Simulation summary

Al1 Fe1 Si1 (P4mm) by r2SCAN meta-GGA → density 4.51 g/cm³, decomposition energy ΔE_d (compound minus competing phases) 103 meV per atom, cohesive energy per atom 4.48 eV/atom, DOS at E_F 0.35 per eV per atom
LiIr2Si (Fm-3m) by r2SCAN meta-GGA → formation energy -0.74 eV/atom
Co1 V1 (Pm3̄m), (211) facet by r2SCAN meta-GGA → surface energy 3.04 J m⁻²
Mo₆Co₇ mu phase by r2SCAN with spin-orbit coupling in second variation → orbital moment m_L of the most magnetic atom calculated with r²SCAN 0.071 μB
Li1 P1 Sr1 (P6₃/mmc) by r2SCAN+rVV10 → theoretical band-gap energy 1.71 eV
Ba2 H6 Pt1 (Cmce) by r2SCAN meta-GGA → formation energy -0.67 eV/atom
monoclinic diarsenic triselenide by r2SCAN+rVV10 → theoretical band-gap energy 1.48 eV [observed: band gap 2.1 eV (crystalline)]
Bi2 In2 Tm5 (Cmce) by r2SCAN meta-GGA (remark: 4f moments left out; the magnetic order is undecided) → magnetic moment 0.08 μB/atom
CuZn2V2O8 (P-1) by r2SCAN+U+rVV10 → average volume per atom 11.9 Å3/atom
fluorite-type nickel disilicide by the RPA on a second structure type (on r2SCAN's orbitals) → relative energy of the rutile phase in the random-phase approximation 350 meV per atom, magnitude of the RPA total-energy difference relative to the rutile phase 350 meV per atom
Cd1 H2 Sc2 (I4/mmm) by r2SCAN meta-GGA → formation energy -0.61 eV/atom
InAl3As4 (P-43m) by DD-RSH-CAM with spin-orbit coupling → theoretical band-gap energy 2.16 eV
Gd1 La2 O3 (Immm), (010) facet by r2SCAN meta-GGA → work function Φ 2.85 eV
Ag4 O4 S1 Te1 (P2₁3), (100) facet by r2SCAN meta-GGA → surface energy 0.32 J m⁻²
LiAlSe2 (I-42d) by r2SCAN meta-GGA → density 3.43 g/cm³, decomposition energy ΔE_d (compound minus competing phases) -101 meV per atom, cohesive energy per atom 3.82 eV/atom
Ho1 S3 Tl3 (P2₁/m), (001) facet by r2SCAN+rVV10 → surface energy 0.19 J m⁻²